Simulation summary

Q: What does SCAN give for AuKSeS (I4/m) (remark: doubtful: it includes the strain energy of another functional's geometry)?
A: The alloy formation enthalpy from the P4/mbm parent compounds KAuSe₂ and KAuS₂ is 4.492 meV per atom.